Crystal	Space group	Case	Method	Volume [Å³ per atom]
ordered In₀.₈Ga₀.₂As	R3m	at 2 GPa	PET-MAD-S 1.6 (machine-learned potential)	26.4